DFT results

Within PBEsol, rhombohedral AuAlS$_{2}$ in R$\bar{3}$m is found to have a K$_{0}$ of 86 GPa.

Within PBEsol, cubic LaRhTe in F$\bar{4}$3m is found to have a K$_{0}$ of 99 GPa.